Calculated properties

When a neutral Mo vacancy (site 2 of 3) in Mo4NiCuAl10 [Pmmm] (32-atom cell, from the pure elements) is calculated with SCAN+rVV10 (remark: doubtful: it includes the strain energy of another functional's geometry), the formation energy is 2.15 eV. We ran optB88-vdW on the point defect Se_{As}⁰ in K₃BiAs₆Se₁₂ [P3̄] (44-atom supercell, referenced to the pure elements) (remark: doubtful: it includes the strain energy of another functional's geometry) and found that its formation energy is 1.18 eV. We ran DFT-HSE06 on a neutral Pt vacancy (6-fold site) in SrPt5 [P6/mmm] (36-atom cell, Sr-rich) (remark: doubtful: it includes the strain energy of another functional's geometry) and found that its formation energy is 0.48 eV. When a neutral Pt-on-Hf antisite in Hf2V3Pt [R-3m] (24-atom cell, from the pure elements) is calculated with r2SCAN+rVV10+SOC, the formation energy is 0.56 eV. We ran SevenNet-l3i5 (machine-learned potential) on a neutral S vacancy (next to 2 Pt and 1 V) in VPtS4 [C2/m] (36-atom cell, from the pure elements) (remark: doubtful: it includes the strain energy of another functional's geometry) and found that its formation energy is 0.64 eV. We ran PET-MAD-S 1.6 (machine-learned potential) on a neutral B interstitial in InSb4Te7 [P-3m1] (36-atom cell, from the pure elements) (remark: doubtful: it includes the strain energy of another functional's geometry) and found that its formation energy is 2.46 eV. We ran DFT-HSE06 on the point defect V_{C}⁰ in Ta₂AlC [R3m] (28-atom supercell, referenced to the pure elements) (remark: doubtful: it includes the strain energy of another functional's geometry) and found that its formation energy is 2.32 eV. When the point defect Sn_{Ag}⁰ (site 4 of 7) in ordered Ag₇Sn₀.₅Ge₀.₅ [Amm2] (32-atom supercell, referenced to the pure elements) is calculated with DFT-PBEsol, the formation energy is -0.11 eV. When a neutral Se vacancy (site 1 of 4) in TiSn2TaSe8 [C2/m] (24-atom cell, from the pure elements) is calculated with rVV10, the formation energy is 1.02 eV. We ran DFT (LDA) on the point defect Hᵢ⁰ in CaCu₆O₈ [Fm3̄m] (30-atom supercell, referenced to the pure elements) (remark: doubtful: it includes the strain energy of another functional's geometry) and found that its formation energy is -1.33 eV. We ran PET-OMat-S (machine-learned potential) on the point defect V_{Ni}⁰ (site 3 of 4) in Y₃Ni₈Ag [Cm] (36-atom supercell, referenced to the pure elements) and found that its formation energy is 1.68 eV. When the point defect V_{Sc}⁰ in Sc₂Ru₃In [Cmmm] (24-atom supercell, referenced to the pure elements) is calculated with PET-OMat-S (machine-learned potential), the formation energy is 3.84 eV.